Within r2SCAN molecular dynamics, a recoiling Si atom in Si3N4 (β-Si3N4 structure, bonded to 4 N, 182-atom cell at 0 K, kicked about 3° off [0001], 31° from pointing at a bonded neighbour, on a line that passes 0.1 Å from the Si atom 2.9 Å ahead, one trajectory after a recoil of 106 eV) (remark: there may be one vacancy fewer) is found to have a number of vacant N sites left of 2 and a number of vacant Si sites left of 1.

Within r2SCAN molecular dynamics, a primary N recoil in disilicon dinitride oxide (Si2N2O) (sinoite structure, axes c < b < a, bonded to 3 Si, 200-atom cell at 0 K, kicked about 3° off [010], 26° from pointing at a bonded neighbour, on a line that passes 0.6 Å from the N atom 2.8 Å ahead, one trajectory after a recoil of 27.1 eV) (remark: an atom ends near the limit at which its site counts as vacant) is found to have a number of vacant N sites left of 1, a number of vacant O sites left of 0.00 and a number of vacant Si sites left of 0.00.